Simulation summary

| crystal | symmetry | functional | refractive index at 589 nm (E ⊥ c) | refractive index nc at 589 nm |
|---|---|---|---|---|
| CrSnMoO₆ | P4₂nm | r2SCAN+U shifted to the HSE06 gap | 2.57 | 2.84 |